Task: estimate the MACE-MPA-0 (machine-learned potential) result for the (010) face of orthorhombic TaRh2 in No. 63 (11.9 Å thick layer).
Answer: surface energy σ 2.5 J/m2

Task: estimate the optPBE-vdW result for the (001) face of tetragonal IrPt in No. 141 (11.6 Å thick layer) (remark: doubtful: it includes the strain energy of another functional's geometry).
Answer: surface energy σ 2.4 J/m2

Task: estimate the r2SCAN result for the (100) face of orthorhombic MoPd2 in No. 63 (8.2 Å thick layer).
Answer: surface energy σ 2.4 J/m2

Q: What does HSE06 give for the (11-20) surface of Sc2AuGa3 in P3m1 (6.5 Å film) (remark: doubtful: it includes the strain energy of another functional's geometry)?
A: The surface energy σ is 1.5 J/m2.

Q: What does HSEsol give for the (110) face of tetragonal Co4NiAl5 in No. 123 (6.0 Å thick layer) (remark: doubtful: it includes the strain energy of another functional's geometry)?
A: The surface energy σ is 2.5 J/m2.

Q: What does r2SCAN give for the (001) face of tetragonal BaIn2Ir4Sn4 in No. 121 (9.6 Å thick layer)?
A: The surface energy σ is 1.3 J/m2.

Q: What does PET-MAD-S 1.6 (machine-learned potential) give for the (100) face of tetragonal ZrNb2N in No. 129 (6.6 Å thick layer)?
A: The surface energy σ is 2.6 J/m2.

Task: estimate the PET-OMat-S (machine-learned potential) result for the (010) face of orthorhombic Ru3Co2Cu in No. 38 (5.2 Å thick layer).
Answer: surface energy σ 2.5 J/m2

Task: estimate the PBEsol+SOC result for the (110) face of cubic MgMnRhPt in No. 216 (4.3 Å thick layer).
Answer: surface energy σ 1.7 J/m2

Task: estimate the r2SCAN-L result for the (110) face of tetragonal Sc2RuCo in No. 123 (11.1 Å thick layer) (remark: doubtful: it includes the strain energy of another functional's geometry).
Answer: surface energy σ 1.9 J/m2

Q: What does r2SCAN+rVV10 give for the (001) face of monoclinic TaO2 in No. 14 (10.1 Å thick layer)?
A: The surface energy σ is 1.3 J/m2.

Task: estimate the LDA result for the (010) face of monoclinic Ga4AlAsSb4 in No. 8 (4.3 Å thick layer) (remark: doubtful: it includes the strain energy of another functional's geometry).
Answer: surface energy σ 0.6 J/m2